Simulation summary

gallium nitride GaN, indium–cadmium defect pair (In_Ga–Cd_Ga), charge 0, spin 1/2, about Cs symmetry, nucleus: Ga with 4 N at 1.94 to 1.95 Å, 4.36 Å from the atom with the most spin, mean of 2 alike by HSE06 hybrid DFT -> ⁶⁹Ga quadrupole coupling constant 2.50 MHz, asymmetry parameter η 0.79, Voronoi spin population of the atom 0.000 electrons, l = 0 projected spin population in the atom's PAW sphere -0.001 electrons, d contribution to the site's PAW-sphere spin magnetisation 0.001 electrons